formula; functional; remark; effective workfunction Φ_eff [eV]
Al3Re on amorphous Al2O3; r2SCAN; "a learned potential made the glass; this method failed a lab check: effective work function on HfO₂"; 3.576
crystalline Hf3ZrC4/amorphous Al2O3 stack, with 7 interfacial O atoms per nm²; r2SCAN; "a learned potential made the glass; this method failed its lab check"; 4.140